DFT results

When K2HgCdSb2 (P-6m2) is calculated with r2SCAN+rVV10, the heat of formation is -0.47 eV atom⁻¹. We ran HSE on Tl2HgSe2 (Cmc2_1) and found that its calculated smallest valence-to-conduction band separation at the same k-point is 1.39 eV. When B1 lead telluride is calculated with phonons at Γ and the response to a field (r2SCAN+rVV10), the static dielectric constant used in AMSET is 275.4 and the effective energy of the polar optical phonons is 15 meV. We ran r²SCAN on FeCo2 (I4/mmm) and found that its B_0 is 200 GPa.